Simulation summary

Task: estimate the DFT-r2SCAN result for the (001) surface of Ti$_4$GdC$_2$O$_4$ (Cmc2$_1$, #36).
Answer: surface formation energy 1.30 J/m2

Q: What does r2SCAN+rVV10 give for the (0001) surface of Be$_{11}$Hf$_5$La$_2$Na$_2$ (R$\bar{3}$m, #166)?
A: The surface formation energy is 0.23 J/m2.

Task: estimate the DFT-r2SCAN result for the (100) surface of Pd3GeSi2 (P21/c).
Answer: surface formation energy 0.84 J/m2

Task: estimate the DFT-r2SCAN result for the (0001) surface of LaSi$_2$N$_3$Cl$_2$ (R32, #155).
Answer: surface formation energy 0.15 J/m2

Task: estimate the DFT-r2SCAN result for the (111) surface of full-Heusler SnPd$_2$Sc.
Answer: surface formation energy 1.41 J/m2

Task: estimate the DFT-r2SCAN result for the (110) surface of Be2BPN4 (Pc).
Answer: surface formation energy 1.61 J/m2

Task: estimate the DFT-r2SCAN result for the (10-12) surface of Mn2Ni3Ga (P63/mmc).
Answer: surface formation energy 1.90 J/m2

Q: What does DFT-r2SCAN give for the (101) surface of K3AgHgSb2 (Pc)?
A: The surface formation energy is 0.23 J/m2.

Task: estimate the DFT-r2SCAN result for the (100) surface of ordered Cd$_{0.5}$Zn$_{0.5}$Te (I$\bar{4}$2d, #122).
Answer: surface formation energy 0.39 J/m2

Q: What does DFT-r2SCAN give for the (1$\bar{1}$0) surface of OsCu$_8$Si$_3$Se$_{12}$ (P1, #1)?
A: The surface formation energy is 0.35 J/m2.

Q: What does DFT-r2SCAN give for the (023) surface of Ga7BN8 (Cm)?
A: The surface formation energy is 1.70 J/m2.

Q: What does DFT-r2SCAN give for the (112) surface of Zn$_2$AuNi$_{12}$V (I4/mmm, #139)?
A: The surface formation energy is 2.25 J/m2.

Q: What does DFT-r2SCAN give for the (001) surface of Co$_3$Fe$_4$Sc (P4/mmm, #123)?
A: The surface formation energy is 1.85 J/m2.

Q: What does DFT-r2SCAN give for the (001) surface of Sn$_2$CuNi$_{11}$Te$_2$Se$_2$ (P4mm, #99)?
A: The surface formation energy is 0.23 J/m2.

Q: What does DFT-r2SCAN give for the (001) surface of SrHfAs$_2$O$_8$ (C2/m, #12)?
A: The surface formation energy is 0.71 J/m2.

Task: estimate the DFT-r2SCAN result for the (113) surface of Be$_9$Cu$_2$Pt (P$\bar{4}$m2, #115).
Answer: surface formation energy 2.43 J/m2

Q: What does r2SCAN+rVV10 give for the (12$\bar{1}$) surface of NbLaO$_4$ (C2/c, #15)?
A: The surface formation energy is 1.13 J/m2.

Q: What does DFT-r2SCAN give for the (10-10) surface of Ba10V6O25 (P-6)?
A: The surface formation energy is 0.61 J/m2.

Task: estimate the DFT-r2SCAN result for the (100) surface of LiBeVO4 (I-4).
Answer: surface formation energy 0.80 J/m2

Task: estimate the DFT-r2SCAN result for the (111) surface of TaSc$_3$C$_4$ (Pm$\bar{3}$m, #221).
Answer: surface formation energy 1.14 J/m2

Q: What does r2SCAN+rVV10 give for the (010) surface of GaZnAgTe$_3$ (Cm, #8)?
A: The surface formation energy is 0.38 J/m2.

Task: estimate the r2SCAN+rVV10 result for the (110) surface of K2Pt2V2OS7 (Pmn21).
Answer: surface formation energy 0.80 J/m2

Task: estimate the r2SCAN+D4 result for the (11$\bar{1}$) surface of Mo$_3$AlSi$_2$ON$_8$H$_3$ (Cm, #8) (remark: may be polar).
Answer: surface formation energy 2.57 J/m2

Q: What does DFT-r2SCAN give for the (11$\bar{2}$0) surface of GaBeAgO$_3$ (R3m, #160)?
A: The surface formation energy is 0.96 J/m2.